SrY<sub>2</sub>Se<sub>4</sub> [Pnma] by the Wannier-Mott model (on r2SCAN's masses and permittivity) => binding energy of the exciton by the Wannier-Mott model 0.102 eV, radius of the exciton by the Wannier-Mott model 11.4 Å
AgHg2GaS4 [I-42m] by the Wannier-Mott model (on r2SCAN's masses and permittivity) => binding energy of the exciton by the Wannier-Mott model 0.013 eV, radius of the exciton by the Wannier-Mott model 68.2 Å